Calculated properties

We ran r²SCAN+rVV10 on Pd_2 cluster on 1L-MoSe2 (lowest flat-lying form) and found that its shortest Pd-Pd bond length in the cluster is 3.13 angstrom, its d_min(Se_surf) is 2.39 angstrom, its net Bader charge of the cluster is 0.11 e, its Σm_Hirshfeld over the cluster atoms (spin only) is 0.0 Bohr magnetons and its binding energy of the cluster to the surface, relative to the free cluster in the same frozen geometry (positive if bound) is 4.29 eV. We ran r²SCAN+rVV10 on Pd5 adsorbed on single-layer 1T-SnS2 (lowest heaped or upright form) and found that its shortest Pd-Pd bond length in the cluster is 2.75 angstrom, its d_min(S_surf) is 2.19 angstrom, its net Bader charge of the cluster is 0.61 e, its Σm_Hirshfeld over the cluster atoms (spin only) is 0.0 Bohr magnetons and its binding energy of the cluster to the surface, relative to the free cluster in the same frozen geometry (positive if bound) is 9.34 eV.